DFT results

crystal, system, method, result
gaseous YCp⁻, "doublet, anion of: (cyclopentadienyl)yttrium", ωB97X-D3(BJ), zero point energy (ZPE) 2.230 eV
gaseous Mo(CO)4(NH3)⁺, "doublet, cation of: amminetetracarbonylmolybdenum", ωB97X-D3(BJ), zero point energy (ZPE) 1.941 eV
gaseous Mo(NtBu)2(OH)2⁻, "doublet, anion of: bis(tert-butylimido)dihydroxomolybdenum", ωB97X-D3(BJ), zero point energy (ZPE) 7.593 eV
gaseous WCl3(NH2), name: amidotrichlorotungsten, ωB97X-D3(BJ), zero point energy (ZPE) 0.796 eV; lowest vibrational frequency in the harmonic approximation 48 cm^-1; highest harmonic vibrational frequency 3649 cm^-1
gaseous Ta(O)Me⁺, "doublet, cation of: methyloxotantalum", ωB97X-D3(BJ), zero point energy (ZPE) 1.019 eV; lowest vibrational frequency in the harmonic approximation 116 cm^-1; highest harmonic vibrational frequency 3131 cm^-1
gaseous Mo(CO)6, name: hexacarbonylmolybdenum, ωB97X-D3(BJ), zero point energy (ZPE) 1.360 eV
gaseous CH3F, name: fluoromethane, ωB97X-D3(BJ), zero point energy (ZPE) 1.075 eV; lowest vibrational frequency in the harmonic approximation 1085 cm^-1; highest harmonic vibrational frequency 3145 cm^-1
gaseous IrH3⁻, "doublet, anion of: iridium trihydride", ωB97X-D3(BJ), zero point energy (ZPE) 0.475 eV
gaseous CuCl(py)⁻, "doublet, anion of: chloro(pyridine)copper", ωB97X-D3(BJ), zero point energy (ZPE) 2.400 eV
gaseous Ru(EtCp)(dmpd), "name: (2,4-dimethylpentadienyl)(ethylcyclopentadienyl)ruthenium (DER)", ωB97X-D3(BJ), zero point energy (ZPE) 8.311 eV
gaseous SbOBr3, name: tribromooxoantimony, ωB97X-D3(BJ), zero point energy (ZPE) 0.147 eV; lowest vibrational frequency in the harmonic approximation 77 cm^-1; highest harmonic vibrational frequency 895 cm^-1
gaseous HfCl3(OEt), name: trichloro(ethoxo)hafnium, ωB97X-D3(BJ), zero point energy (ZPE) 2.023 eV
gaseous CoF2, name: cobalt difluoride, ωB97X-D3(BJ), zero point energy (ZPE) 0.104 eV
gaseous CH2(SiMe3)2⁺, "doublet, cation of: bis(trimethylsilyl)methane", ωB97X-D3(BJ), zero point energy (ZPE) 6.794 eV
gaseous GeH2(vinyl)⁺, "singlet, cation of: dihydrido(vinyl)germanium", ωB97X-D3(BJ), zero point energy (ZPE) 1.580 eV; lowest vibrational frequency in the harmonic approximation 224 cm^-1; highest harmonic vibrational frequency 3251 cm^-1
gaseous CdI2⁻, "doublet, anion of: cadmium diiodide", ωB97X-D3(BJ), zero point energy (ZPE) 0.021 eV
gaseous GeBr3, name: tribromogermyl radical, ωB97X-D3(BJ), zero point energy (ZPE) 0.076 eV
gaseous SnH(CF3)⁻, "doublet, anion of: hydrido(trifluoromethyl)tin", ωB97X-D3(BJ), zero point energy (ZPE) 0.478 eV; lowest vibrational frequency in the harmonic approximation 123 cm^-1; highest harmonic vibrational frequency 1639 cm^-1
gaseous SiMe2(iBu)⁻, "singlet, anion of: isobutyldimethylsilicon", ωB97X-D3(BJ), zero point energy (ZPE) 5.279 eV
gaseous Ir(SiH3)⁺, "doublet, rearranged, cation of: (silyl)iridium", ωB97X-D3(BJ), zero point energy (ZPE) 0.645 eV; lowest vibrational frequency in the harmonic approximation 124 cm^-1; highest harmonic vibrational frequency 2393 cm^-1
gaseous CH3, name: methyl radical, ωB97X-D3(BJ), zero point energy (ZPE) 0.813 eV
gaseous Ta(NEtMe)3⁺, "doublet, cation of: tris(ethylmethylamido)tantalum", ωB97X-D3(BJ), zero point energy (ZPE) 9.117 eV
gaseous Cu(PH3)⁻, "singlet, in loosely held pieces, anion of: (phosphine)copper", ωB97X-D3(BJ), zero point energy (ZPE) 0.671 eV; lowest vibrational frequency in the harmonic approximation 46 cm^-1; highest harmonic vibrational frequency 2442 cm^-1
gaseous BOCl2⁺, "singlet, rearranged, cation of: dichlorooxoboron", ωB97X-D3(BJ), zero point energy (ZPE) 0.258 eV